| Crystal | Space group | Case | lab value | Theory | Ionization potential [eV] |
|---|---|---|---|---|---|
| Re₂CrCa₂O₁₂(1 1 -1) | C2/c | no spin | - | r2SCAN | 7.88 |
| BaAg2Te2 | Pnma | (210) surface | - | r²SCAN+rVV10 | 4.73 |
| Se₂S(1 0 0) | C2 | - | - | r²SCAN+rVV10 | 5.37 |
| TaAlN₂(10-11) | P6₃/mmc | - | - | r2SCAN | 3.91 |
| AlBe₃AsTe₃(1 1 0) | Pmn2₁ | - | - | r2SCAN | 5.54 |
| MgAs4 | P21/c | (100) surface | - | r2SCAN | 4.24 |
| AlLiSi₃C₄(0 1 0) | Pmn2₁ | - | - | r2SCAN | 3.23 |
| Mg5SiAs2 | R-3m | (0001) surface | - | r2SCAN | 3.60 |
| Bi(CO3)F | Amm2 | (010) surface | - | r²SCAN+rVV10 | 6.95 |
| ZnCdMgAs₂(1 1 2) | I4₁/acd | - | - | r2SCAN | 4.32 |
| WBSe3 | P-3m1 | (0001) surface | - | r²SCAN+rVV10 | 5.05 |
| tetragonal ZrOS | P4/nmm | (001) surface | - | r2SCAN | 6.97 |
| Ga₂MgSiN₄(1 0 2) | I-42m | - | - | r2SCAN | 5.28 |
| Cs3InV2O8 | P-3m1 | (0001) surface | - | r2SCAN | 5.28 |
| spinel In₂MnO₄(1 0 0) | - | - | - | r²SCAN+U | 5.02 |
| Al₂Ga₂InSb₅(2 0 -1) | C2 | - | - | r²SCAN+rVV10 | 4.87 |
| chalcopyrite BeGeN₂(1 1 0) | - | - | - | r2SCAN | 6.19 |
| Sn₄Sb(0001) | P-3m1 | - | - | r2SCAN | 4.78 |
| CsLiMoO4 | F-43m | (110) surface | - | r2SCAN | 6.90 |
| TiMgN₂(10-14) | R-3m | - | - | r2SCAN | 4.31 |
| Ir₂SnPbO₆(0001) | P6₃/m | - | - | r2SCAN | 3.39 |
| WSn₃O₆(0 0 1) | C2/c | - | - | r2SCAN | 6.19 |
| CdTe | Pa-3 | (100) surface | CdTe (F-43m): ionisation energy = 5.9 eV (sum of gap and electron affinity) | r²SCAN+rVV10 | 5.41 |
| ScBi₃S₆(11-20) | R-3 | - | - | r²SCAN+rVV10 | 5.62 |